Simulation summary

compound  space group  theory  calculated band gap [eV]
Ca3Fe7O13  Cm  r²SCAN+U  2.06